{"formula": "Ti8WSn2", "sg": "Immm", "case": "119Sn Mössbauer spectrum", "xc": "DFT (r2SCAN)", "isomer shift against CaSnO3 or SnO2 (Sn) [mm/s]": 1.51, "quadrupole splitting (Sn) [mm/s]": -0.43, "field gradient Vzz (Sn) [×10²¹ V/m²]": 4.60, "field gradient's asymmetry (Sn)": 0.90}
{"formula": "Ti3Zr3SiAs2", "sg": "#189", "xc": "DFT (r2SCAN)", "elastic constant (C11) [GPa]": 260, "elastic constant (C12) [GPa]": 92.0, "elastic constant (C13) [GPa]": 91.5, "elastic constant (C33) [GPa]": 244, "elastic constant (C44) [GPa]": 104}
{"formula": "C26H20N2O8", "sg": "#2", "xc": "r2SCAN+rVV10", "elastic constant (C44) [GPa]": 7.0, "elastic constant (C55) [GPa]": 16.8, "elastic constant (C66) [GPa]": 6.8, "elastic constant (C14) [GPa]": -1.0, "elastic constant (C15) [GPa]": 11.2, "elastic constant (C16) [GPa]": -4.5}
{"formula": "U2O5", "sg": "C2/c", "xc": "r2SCAN+U", "sizes of spin moments (with spin-orbit coupling, U) [μB]": 0.79}
{"formula": "In3Zr4Sc2", "sg": "#12", "xc": "DFT (r2SCAN)", "volume [Å³/atom]": 22.7}
{"formula": "RuOCl2", "sg": "#71", "xc": "r2SCAN+rVV10", "elastic constant (C11) [GPa]": 131, "elastic constant (C12) [GPa]": 17.0, "elastic constant (C13) [GPa]": 26.0, "elastic constant (C22) [GPa]": 463, "elastic constant (C23) [GPa]": 10.7, "elastic constant (C33) [GPa]": 29.4}
{"formula": "SnNpKCl6", "sg": "#163", "xc": "r2SCAN+U", "sizes of spin moments (with spin-orbit coupling, Np) [μB]": 3.58, "net spin moment (with spin-orbit coupling) [μB per formula unit]": 3.88}
{"formula": "SiP2O7", "sg": "P63/m", "xc": "hybrid DFT (HSE06)", "computed least direct gap [eV]": 8.19, "computed band gap with spin-orbit coupling [eV]": 8.18}
{"formula": "ordered Sc1.5Al0.5N", "sg": "#194", "xc": "DFT (r2SCAN)", "mean Bader charge (Sc) [e]": 1.68, "mean Bader charge (Al) [e]": -1.15, "mean Bader charge (N) [e]": -1.94}
{"formula": "MnSr2Br6", "sg": "#14", "xc": "r2SCAN+U+rVV10", "electron density of states mass [m_e]": 3.7, "effective density of conduction states at 300 K [per cm³]": 1.8e+20, "distance to the next conduction band of its spin [eV]": 0.12, "hole mass [m_e]": 8.5, "hole density of states mass [m_e]": 9.3, "effective density of valence states at 300 K [per cm³]": 7.2e+20}
{"formula": "CdCs2F4", "sg": "#139", "xc": "r2SCAN+SOC", "valence spin splitting [meV]": 0.00, "valence spin splitting coefficient α [eV Å]": 0.00, "conduction spin splitting [meV]": 0.00, "conduction spin splitting coefficient α [eV Å]": 0.00}
{"formula": "Sr2BiIrO6", "sg": "P21/c", "xc": "DFT (r2SCAN)", "nearest neighbours (Ir–O) [Å]": 1.95, "nearest neighbours (Bi–O) [Å]": 2.30, "nearest neighbours (Sr–O) [Å]": 2.51}
{"formula": "AlNb3P6O24", "sg": "#146", "xc": "DFT (r2SCAN)", "computed least direct gap [eV]": 3.44}
{"formula": "orthorhombic PtGe", "xc": "DFT (r2SCAN)", "reflectance (450 nm) [%]": 54, "reflectance (550 nm) [%]": 50, "reflectance (633 nm) [%]": 48, "reflectance (650 nm) [%]": 48}
{"formula": "GaCa2Ge3", "sg": "#69", "xc": "DFT (r2SCAN)", "interband ε2 (0.5 eV)": 51, "interband ε2 (0.75 eV)": 34, "interband ε2 (1 eV)": 23, "interband ε2 (1.25 eV)": 16, "interband ε2 (1.5 eV)": 13, "interband ε2 (2 eV)": 13}
{"formula": "LaYSi3", "sg": "Cmcm", "xc": "DFT (r2SCAN)", "electrons per atom (filled shells, Si 3p)": 2.8, "band centre from the Fermi level (filled shells, Si 3p) [eV]": -3.63}
{"formula": "Be2Co", "sg": "#63", "xc": "DFT (r2SCAN)", "permittivity at 633 nm (ε1)": 3.5, "permittivity at 633 nm (ε2)": 20}
{"formula": "Ga2Pd7Ba3", "sg": "#166", "xc": "DFT (r2SCAN)", "formation energy [eV/atom]": -0.70}
{"formula": "Ga3Ba4Si", "sg": "#25", "xc": "DFT (r2SCAN)", "volume [Å³/atom]": 34.8}
{"formula": "C14H9LaN2O10", "sg": "#2", "xc": "r2SCAN+rVV10", "elastic constant (C44) [GPa]": 33.4, "elastic constant (C55) [GPa]": 21.6, "elastic constant (C66) [GPa]": 12.6, "elastic constant (C14) [GPa]": -5.5, "elastic constant (C15) [GPa]": -9.1, "elastic constant (C16) [GPa]": 5.9}
{"formula": "GdNi3Al9", "sg": "R32", "xc": "DFT (r2SCAN)", "log moment slope with log volume": 0.05, "hydrostatic bulk modulus [GPa]": 113}
{"formula": "BaCaZn2Ga2", "sg": "P-3m1", "xc": "DFT (r2SCAN)", "states at the Fermi level per eV per atom of its element (Ba 5d)": 0.64, "states at the Fermi level per eV per atom of its element (Ca 3d)": 0.28, "states at the Fermi level per eV per atom of its element (Zn 3d)": 0.009, "states at the Fermi level per eV per atom of its element (Ga 4s)": 0.017, "states at the Fermi level per eV per atom of its element (Ga 4p)": 0.50}
{"formula": "AgPd2La2", "sg": "#127", "xc": "DFT (r2SCAN)", "remark": "metallic, and in good metals electrons carry most of the heat", "electronic thermal conductivity by Wiedemann Franz at 300 K [W/(m K)]": 13, "bulk over shear modulus": 3.51, "longitudinal sound speed [km/s]": 3.50, "transverse sound speed [km/s]": 1.59, "mean sound speed [km/s]": 1.79, "Debye temperature [K]": 184, "minimum lattice thermal conductivity [W/(m K)]": 0.44}
{"formula": "OsCaNa2Cl8", "sg": "#10", "xc": "r2SCAN+rVV10", "mean Bader basin volume (Na) [Å³]": 9.2, "mean Bader basin volume (Ca) [Å³]": 13.6, "mean Bader basin volume (Os) [Å³]": 13.8, "mean Bader basin volume (Cl) [Å³]": 31.6}